Calculated properties

[GGA-PBEsol] ZrKCs2OH5 (I4mm): volume = 20.0 Å³/atom
[r2SCAN+D3(BJ)] Fr2AsOCl3F2 (Cm) (remark: doubtful: it includes the strain energy of another functional's geometry): energy of mixing from Fr2AsOF5 and Fr2AsOCl5 in the I4mm structure = 15.20 meV/atom
[r²SCAN] rhombohedral BaTiO3 (R3m), at 15 GPa (remark: doubtful: two programs disagree under PBEsol): calculated band gap = 2.36 eV; vs experiment: BaTiO3 (tetragonal, P4mm) at ambient pressure: band gap = 3.2 eV (approximate)
[PET-MAD-S 1.6 (machine-learned potential)] Al3InAsSb3 (P3m1): shear modulus (Hill average) = 26.49 GPa, Young's modulus (Hill average) = 68.03 GPa, elastic constant C11 = 89.22 GPa, elastic constant C12 = 36.10 GPa, elastic constant C13 = 28.35 GPa, elastic constant C33 = 109.3 GPa
[r2SCAN+D3(BJ)-ATM] MoKCs2Br3F3 (Fmm2) (remark: doubtful): hole mass (harmonic mean over directions) = 6.117 m_e
[PBEsol+DMFT] MnTiBaP2O (Pmmm): largest lasting moment of a d shell in the paramagnet = 3.569 μB, largest instantaneous moment of a d shell = 3.748 μB
[r²SCAN] ZnRu2B2 (P4/mbm), on the lattice of MgRu2B2: mean distance to the nearest neighbour = 2.211 Å, mean distance from the Zn site to its 14 nearest neighbours = 2.640 Å
[GGA-PBEsol] CuNiHf4 (P4/mmm): volume = 17.7 Å³/atom